{"compound": "O vacancy near the interface of SiO2 on Si3N4 (model 2)", "system": "0.6 Å from interface 1 in a-SiO2, coordinated by 2 Si", "method": "TASK", "remark": "one site in one model; the same calculation in HSE06 missed its lab check", "thermodynamic transition level ε(+2/0) relative to the valence band maximum of amorphous Si3N4 [eV]": 0.41, "thermodynamic transition level ε(0/-1) relative to the valence band maximum of amorphous Si3N4 [eV]": 3.12}